Computed values

We ran r²SCAN on the polar Pca2₁ phase of Hf0.5Zr0.5O2 with 6.25 cat.% Ga and compensating vacancies on 1.56% of O sites ((111) film, +2% biaxial strain, one Hf15Zr15Ga2O63 SQS) (remark: not checked against measurements) and found that its εr^S (static, mean) is 31.6, its ε⊥ (static, normal to the film plane, fixed strain) is 34.6, its average ion-clamped dielectric constant ε∞ is 4.78, its long-axis (a) static dielectric constant, strain-clamped is 21.0, its clamped static relative permittivity along b is 31.7 and its static relative permittivity εr along the polar c-axis at constant strain is 42.2.
When a Ga_Si-C_O pair in α-quartz silica (P3_221, #154) (charge -1, spin 1, about C1 symmetry, nucleus: O with 2 Si at 1.60 to 1.63 Å, 2.79 Å from the atom with the most spin) is calculated with HSE, the ¹⁷O HFC principal value Aii (lowest in magnitude) is -4.58 MHz, the oxygen-17 hyperfine interaction tensor eigenvalue with the middle absolute value is -5.12 MHz, the ¹⁷O principal hyperfine coupling constant (largest in magnitude) is -10.3 MHz and the core-polarization contribution to the ¹⁷O isotropic hyperfine coupling constant is 1.39 MHz.
When the reaction of Al(CH3CH(CH2)CH3)3F* with IrF5* to give Al(CH3CH(CH2)CH3)2F* and Ir(CH3CH(CH2)CH3)F5* on the Al/Ir-terminated (110) surface of IrAl is calculated with harmonic transition-state theory on r2SCAN+rVV10//rev-vdW-DF2 (remark: the same calculation in rev-vdW-DF2 missed its lab check on barriers; a bond is so stretched that an adsorbate may be little more than its pieces; the path may rise further; the barrier may be far too high, as the path may not begin at the reactant's lowest pose; the path may not begin at the reactant's pose; only an estimate, as no saddle converged), the log10 k_fwd (s⁻¹ per site, unit coverages) at 200 °C is -18.1, the log10 k_fwd (s⁻¹ per site, unit coverages) at 300 °C is -12.6, the log10 k_fwd (s⁻¹ per site, unit coverages) at 400 °C is -8.7 and the log10 of the backward rate constant in site⁻¹ s⁻¹ at 300 °C and unit coverages is -22.1.
We ran ωB97M-V/SMD//B3LYP-D4 on the aqueous cleavage of the B-N bond of B(OH)2-NHB(NH2)2 (a cluster model of boron nitride) by water (microsolvated by 3 additional waters, in pure water, associative channel) (remark: this method missed its lab check) and found that its ΔG‡ at 25 °C (maximum rise in G from the reactants or any prior minimum) is 90.8 kJ/mol and its common logarithm of the transition-state theory (TST) rate per bond per second in pure water at 25 °C is -3.1.
When an unsupported (101) thin film of I41/amd anatase TiO2 with a thickness of 6 metal-atom layers (without adsorbed species) is calculated with PBEsol on r2SCAN+rVV10 geometries (remark: not checked against measurements), the surface energy σ (mean of both faces) is 0.60 J m-2 and the vacuum-level difference ΔE_vac between the two sides (absolute value) is 0.01 eV.
We ran r2SCAN+rVV10 on a 2-atom Ag cluster on bare monoclinic HfO2(-111) (lowest form found, unreacted with the surface) (remark: this method missed its lab check) and found that its island binding energy per atom with respect to well-separated adatoms (> 0 if bound) is 0.85 eV, its E_detach (one atom to an isolated adatom) is 1.69 eV, its energy per metal atom referenced to the bulk phase of the metal is 1.34 eV and its Eb = (E_slab + n E_atom − E_cluster/slab)/n is 1.83 eV.
We ran r2SCAN+rVV10 on an unsupported slab model of β-Ga2O3(-201) built from 6 cation layers of the C2/m crystal (bare slab, lateral cell dimensions optimized, areas based on the original cut, indices in the 12.2 × 3.0 × 5.8 Å basis) (remark: not checked against measurements) and found that its d_1,2 (cation layers numbered from the surface, mean of both surfaces) is 1.336 Å, its d_2,3 (cation layers numbered from the surface, mean of both surfaces) is 3.009 Å and its d_3,4 (cation layers numbered from the surface, mean of both surfaces) is 1.822 Å.
We ran r2SCAN-D4//ωB97X-D3(BJ) on the unimolecular decomposition of WCl5(NH2)(g) to WCl4(NH2)(g) and Cl(g) (remark: not checked against measurements) and found that its BDE at 0 K is 2.20 eV.
When a shorted capacitor of polar (Pca21) Hf0.5Zr0.5O2 (001) between O-ended RuO2(100) electrodes (8 cation planes thick, ordered alloy, rutile RuO2 strained to fit the film, abrupt single-domain model, polarization counted from cubic fluorite, polarized from bottom to top, with one O vacancy in the outermost layer at the bottom interface, one per 79 Å², neutral cell) is calculated with r2SCAN+rVV10 (remark: not checked against measurements; the film became distorted at an interface), the net electrons gained by the bottom electrode's host atoms from the defect (QTAIM) is 0.65 and the excess Bader electron count due to the defect, summed over the top electrode's own atoms is 0.08.
We ran r²SCAN on a Zn atom (neighbours O at 1.91, 1.91 and 2.08 Å; H at 1.68 Å; nearest metal Ga at 3.12 Å; 1.68 Å from the defect) at interstitial H (charge -1; as H on metal; nearest metals Zn at 1.7 Å, In at 1.9 Å, In at 3.4 Å, Zn at 3.5 Å and Ga at 3.5 Å) in low-density a-InGaZnO4 (ρ = 4.75 g/cm³) (remark: not checked against measurements; a learned potential made the glass; usually not the lowest form at this charge; includes a lasting rearrangement of the glass; without the cell's charged background, about 0.2 eV higher per unit of positive charge; with the core hole its sign may differ) and found that its initial-state Zn 1s core-level shift (CLS) from the mean Zn binding energy in the defect-free film is -0.35 eV and its Zn 1s binding energy shift without final-state effects, relative to the same atom in the absence of the defect is -0.42 eV.
When Be_Si in diamond cubic silicon (defects of charge -2, ignoring scattering from mobile carriers) is calculated with r2SCAN + T-matrix and Boltzmann transport (remark: this method missed its lab check on dopants that give free carriers), the defect density required to reduce the lattice thermal conductivity by 10% at 300 K is 4.4e+19 cm⁻³ and the defect density required to reduce the lattice thermal conductivity by 50% at 300 K is 6.2e+20 cm⁻³.
When the reaction HfCl4 → HfCl3* + Cl* at a full inhibitor layer of 3-hexyne (bound by hexyne → C6H9* + ½ H2; 3.2 per nm²), less one molecule per cell, on bare (0001) face of ruthenium (1.57 nm² supercell, gas pressure 10 Pa) is calculated with transition-state theory on rev-vdW-DF2//r2SCAN+rVV10 (remark: not checked against measurements; from a constrained structure, not a true saddle; the product can fall back, so it assumes a further step that takes 1 s; the top may be a constrained point on the way into the layer; with estimated vibrations), the log10(net TOF / s⁻¹) at 150 °C, without competing reactions is -2.1, the log10(net TOF / s⁻¹) at 250 °C, without competing reactions is -4.2 and the log10(net TOF / s⁻¹) at 350 °C, without competing reactions is -5.6.
When the aqueous cleavage of the Si-H bond of Si(AsH2)(SiH3)(OH)-H (a cluster model of silicon with arsenic) by HF2⁻ (3 further explicit waters, etchant at 1 mol/L, associative path) is calculated with ωB97M-V/SMD//B3LYP-D4 (remark: this method missed its lab check), the ΔG‡ at 25 °C (maximum rise in G from the reactants or any prior minimum) is 57.1 kJ/mol, the log10 of the pseudo-first-order Eyring rate constant per bond in s⁻¹ at 25 °C and 1 mol/L etchant is 2.8 and the common logarithm of the per-bond second-order rate constant k2 in L mol⁻¹ s⁻¹ (Eyring theory, 25 °C, infinite dilution) is 2.8.
When Pt(MeCp)(CH3)3 adsorbed on Pt(111) is calculated with optB88-vdW//rev-vdW-DF2 (remark: the same calculation in rev-vdW-DF2 missed its lab check), the ΔE_ads (negative for stable adsorption) is -1.49 eV and the formation energy referenced to solid Pt and gas-phase CH4 and H2 is 8.25 eV.
When Pd5AgP (P4/mmm, #123) is calculated with RPBE (remark: not checked against measurements), the combined area of the spin-up and spin-down Fermi surfaces is 22.8 Å⁻², the vF (Fermi-surface average) is 5.88 ×10⁵ m/s and the Fermi-level DOS per atom is 0.432 states/(eV atom).
When a Ga atom (bonded to 4 O at 1.80 to 1.88 Å) in amorphous In-Ga-Zn-O (In:Ga:Zn = 3:2:1) (no defects, quench #2) is calculated with LAK on r2SCAN geometries (remark: such values missed their lab check; a learned potential made the glass), the C_Q (e²qQ/h) of ⁷¹Ga is 18.8 MHz.
We ran RPBE on rescaled r2SCAN geometries on (111) cleavage through a layer of substitutional P on Cu sites in copper (Cu) (Fm-3m, #225) (4.52 P atoms/nm² (1 per 4 primitive surface cells), charge-neutral supercell, cleaved between atomic layers 2.06 Å apart) (remark: the same calculation in r2SCAN missed its lab check) and found that its relaxed ΔW_sep per P atom (bulk-to-surface E_seg, negative if embrittling) is -0.73 eV and its change in relaxed work of separation ΔW_sep/W_sep,0 relative to the pure crystal is -22.4 %.
We ran ωB97M(2)//PBE0-D3(BJ) on the gas-phase reaction Zr(CH3)2Cp2 → ZrCp2 + C2H6 (remark: not checked against measurements) and found that its enthalpy change for the reaction at 298 K is 172.2 kJ/mol.
When Cu_Ge in GeSi3 (P-4m2, #115) (ordered alloy, chemical potentials referenced to the elemental phases) is calculated with rev-vdW-DF2 with HSE06 band edges (remark: not checked against measurements), the defect formation energy at mid-gap is 1.91 eV and the lowest-formation-energy charge state at midgap is -1 e.
When the reaction H* + H* → H2(g) (recombinative desorption) at the two atoms of one dimer (Si-H and Sn-H) on H-covered Si(001)-2×1 (2.36 nm² cell) is calculated with transition-state theory on rev-vdW-DF2//r2SCAN+rVV10 (remark: r2SCAN+rVV10 missed its lab check on barriers; a higher saddle may lie on the way; the surface rearranged as it relaxed), the log10 of the rate constant in s⁻¹ at 400 °C is 1.4, the log10 of the rate constant in s⁻¹ at 600 °C is 4.2, the log10 of the rate constant in s⁻¹ at 800 °C is 5.9 and the log10 of the rate constant in s⁻¹ at 1000 °C is 7.1.
We ran PBE0-D3(BJ)//ωB97X-D3(BJ) on the gas-phase dissociative ionization e⁻ + GaMe(AsH3) → Ga(AsH3) + CH3⁺ + 2 e⁻ (remark: not checked against measurements) and found that its thermochemical threshold at 0 K is 12.48 eV.
We ran r2SCAN+rVV10 on Co cluster with 2 atoms on Co(0001) (most stable cluster geometry obtained, surface reaction not included) (remark: this method missed its lab check; the reference is hcp Co, though this method puts fcc lower) and found that its energy per metal atom referenced to the bulk phase of the metal is 0.87 eV.
When slip by 1/2[110] on the (001) plane in aluminum (Al) (Fm-3m, #225) is calculated with r²SCAN (remark: not checked against measurements), the γ_usf with in-plane atomic positions held fixed and relaxation along the plane normal is 480 mJ/m², the fraction of the full slip at which the generalized stacking fault energy peaks, relaxed only along the normal is 0.5 and the theoretical shear strength from the maximum slope of the γ-surface slip path, with relaxation only perpendicular to the slip plane is 6.14 GPa.
When an H atom (neighbours In at 1.85 Å (which has 5 O), In at 2.23 Å (5 O); nearest O at 2.62 and 2.67 Å) at an O vacancy holding two H (charge 0; as two H on metals; the missing O was bonded to 4 In; nearest metals In at 2.1 Å, In at 2.2 Å, In at 2.6 Å, In at 2.6 Å and In at 3.3 Å) in amorphous In-Ga-Zn-O (In:Ga:Zn = 4:2:3) is calculated with LAK on r2SCAN geometries (remark: such values missed their lab check, which had only other elements; a learned potential made the glass), the quadrupolar coupling C_Q(²H) is 0.036 MHz and the asymmetry ηQ of the quadrupole coupling tensor is 0.19.